Simulation summary

bare WC(0001), ending in W, reaction Ru(EtCp)2 → C14H17Ru* + H* (by C-H scission; Ru(EtCp)2 = bis(ethylcyclopentadienyl)ruthenium), 0.88 nm² cell by optB88-vdW//r2SCAN+rVV10 (remark: r2SCAN+rVV10 missed its lab check on barriers; crowded by its periodic images) -> apparent barrier (transition state vs. separated reactants) -2.39 eV
a-In–Ga–Zn–O with cation ratio In:Ga:Zn = 3:1:2, O atom (bonded to 3 In and 1 Ga; 3.18 Å from the defect) at an O vacancy holding one H (charge -1; as H on metal; the missing O was bonded to 1 In, 1 Ga and 2 Zn; nearest metals Zn at 1.9 Å, Ga at 1.9 Å, Zn at 2.4 Å, In at 3.2 Å and Ga at 3.4 Å) by HSE06 on r2SCAN geometries (remark: such values missed their lab check; a learned potential made the glass; it may ionize in a larger cell; metals trap two of the electrons, and in HSE06 such forms are almost never as stable as charge +1) -> C_Q(¹⁷O) -3.97 MHz
CH3CH(CH3)OH* → CH3CH(CH3)O* + H* on Ir(111) already carrying 11.6 × 10¹⁴ F adatoms/cm², in-plane cell area 1.03 nm² by harmonic transition-state theory on r2SCAN+rVV10//rev-vdW-DF2 (remark: the same calculation in rev-vdW-DF2 missed its lab check on clean surfaces' barriers; may be too fast, as any rise to the separated fragments isn't counted) -> decadic logarithm of the forward rate coefficient in s⁻¹ at 200 °C -1.0, decadic logarithm of the forward rate coefficient in s⁻¹ at 300 °C 1.5, decadic logarithm of the forward rate coefficient in s⁻¹ at 400 °C 3.2
bare NiSi(010), in the setting Pnma, whose b is the shortest axis, surface Si atom (bonded to 4 Ni and Si, and to Si of the adsorbate; 0.2 Å above the adsorbate-free surface's top heavy atom) beside reacted SiMe3F (split into C3H9Si (on Si) and F (on Si)), coverage 0.89 per nm² by r2SCAN on r2SCAN+rVV10 geometries (remark: the thin slab distorts; the surface is metastable, as it has a lower form; other products may be lower) -> Si Bader charge (ground state) 0.04 e, q_Bader(Si) with the core hole (hole charge included) -0.83 e
gas-phase ZrCl(OH) fragmentation yielding ZrCl and OH by r2SCAN-D4//ωB97X-D3(BJ) (remark: not checked against measurements; a ground state's spin is unsure) -> bond cleavage energy at 0 K 5.51 eV
interstitial H near the interface of Al2O3 on As-terminated In0.5Ga0.5As(001), depth 1.2 Å in In0.5Ga0.5As from interface 2, bottom In0.5Ga0.5As(001) face (As-terminated) in contact with Al2O3, As coordination 1 at charge +1 and 1 at charge -1 by hybrid DFT (HSE06) (remark: one site in one model; this method missed its lab check) -> isotropic As-75 hyperfine coupling constant of the atom with the largest spin density, charge state 0 94.7 MHz
hydroxylated anatase TiO2(001) slab with 4.7 terminally bound OH per nm² of surface, Hf atom (in C11H24HfN3; bonded to 3 N and 5 C, and to O of the surface) of reacted HfCp(NMe2)3 (turned into C11H24HfN3 (with H from the slab, on O)), adsorption density 0.78 nm⁻² by PBEsol ΔSCF on r2SCAN+rVV10 geometries (remark: not checked against measurements; the real surface's full reconstruction is left out; other products may be lower; less sure for a transition metal in a compound) -> Hf 4f7/2 core-level shift relative to Hf bonded to 3 N and 5 C in gas-phase HfCp(NMe2)3 0.40 eV
a-In–Ga–Zn–O with cation ratio In:Ga:Zn = 2:1:1, O atom (bonded to 3 In at 2.09 to 2.15 Å), defect-free, melt-quenched sample 5 by HSE06 on r2SCAN geometries (remark: such values missed their lab check; a learned potential made the glass) -> C_Q(¹⁷O) 4.68 MHz
an isolated pair of neutral Cs and Tl atoms, lowest electronic state found by scalar-relativistic r2SCAN -> E(next) − E(lowest) for the electron configurations found at R = 0.4 Å 0.46 eV, E(next) − E(lowest) for the electron configurations found at R = 0.6 Å 0.50 eV, E(next) − E(lowest) for the electron configurations found at R = 0.7 Å 0.31 eV, E(next) − E(lowest) for the electron configurations found at R = 0.8 Å 0.47 eV, E(next) − E(lowest) for the electron configurations found at R = 0.9 Å 0.07 eV, E(next) − E(lowest) for the electron configurations found at R = 1 Å 0.65 eV
bare p(2×2)-reconstructed Ge(100) surface (buckled dimers), etch step F2(g) → 2 F (each on 1 Ge) (F2 breaking its F-F bond), simulation cell of 1.28 nm² by HSE06-D3(BJ)//r2SCAN+rVV10 (remark: its k-points omit Γ, so the gap may be too wide) -> calculated gap between the highest occupied and lowest unoccupied levels of the thin slab before reaction, including surface states 0.75 eV, pre-reaction highest occupied energy level of the slab with respect to vacuum -5.08 eV, slab LUMO energy vs. vacuum before the reaction step -4.33 eV, calculated thin-slab band gap including surface states with the products adsorbed 0.93 eV
bare monoclinic HfO2(001), C atom (bonded to 3 H and C) of intact adsorbed acetic acid, coverage 0.95 per nm² by r2SCAN+rVV10 (remark: the surface is metastable, as it has a lower form; at best metastable, as a reacted form is lower; a bond of the surface opens) -> r(C-H) 1.09 Å, C–C bond length 1.50 Å, perpendicular height above the outermost heavy atom of the adsorbate-free substrate 2.3 Å
amorphous In-Zn oxide (In:Zn = 1:1), O atom (neighbours Zn at 1.87 Å (which has 4 O), Zn at 2.01 Å (5 O), In at 2.18 Å (6 O), In at 2.18 Å (6 O)), defect-free, quenched sample 3 by LAK ΔSCF on r2SCAN geometries (remark: not checked against measurements; a learned potential made the glass) -> core-electron binding energy shift ΔCEBE of O 1s from the O mean in the defect-free film 0.50 eV
gaseous SnMe3(OSiH3), name: trimethyl(siloxo)tin by binary-encounter-Bethe (BEB) theory on Hartree-Fock orbitals with an ωB97M-V threshold (remark: not checked against measurements) -> peak electron-impact total ionization cross section (TICS) 17.6 Å², electron ionization (EI) cross-section peak energy 72 eV
the gas-phase dissociative electron attachment e⁻ + SiCl2I2 → SiCl2I + I⁻ by PBE0-D3(BJ)//ωB97X-D3(BJ) (remark: not checked against measurements) -> thermochemical threshold at 0 K -0.02 eV
an isolated pair of neutral Zr and Os atoms, lowest electronic state found, classical scattering by the repulsive part of the potential, by centre-of-mass energy by scalar-relativistic r2SCAN (remark: not checked against measurements) -> MTCS at 100 eV 4.70 Å², MTCS at 300 eV 3.23 Å², MTCS at 1000 eV 1.92 Å², MTCS at 3000 eV 1.07 Å²
(101) face of α-cristobalite (SiO2) bearing 4.9 single silanols (≡Si–OH) per square nanometre, reaction O-InMe2* + NH2 → O-InMe(CH2)* + NH3 (hydrogen abstraction by a radical; following O-H* + InMe3 → O-InMe2* + CH4; the grafted In is bonded to one O and one OH of the surface), in-plane supercell area of 1.63 nm² by rev-vdW-DF2//r2SCAN+rVV10 (remark: not checked against measurements; depends by tenths of an eV on whether the radical is hydrogen-bonded; depends on whether the radical takes a hydrogen bond) -> intrinsic activation energy (adsorbed state to transition state) 0.23 eV, ΔE‡ relative to separated reactants 0.02 eV, transition-state energy relative to the adsorbed products 0.48 eV, overall barrier height including desorption, max(Ej − Ei) over all states i and later states j 0.23 eV